LAK on r2SCAN geometries run on amorphous InGaO_x (In/Ga = 1/2), Ga atom (bonded to 4 O; 3.72 Å from the defect) at an O vacancy holding one H (charge +1; as H on metal; the missing O was bonded to 2 In and 1 Ga; nearest metals Ga at 1.7 Å, In at 2.1 Å, In at 2.3 Å, Ga at 3.4 Å and Ga at 3.5 Å) (remark: such values missed their lab check; a learned potential made the glass) finished: ⁷¹Ga quadrupole coupling C_Q (eQV_zz/h) = 21.8 MHz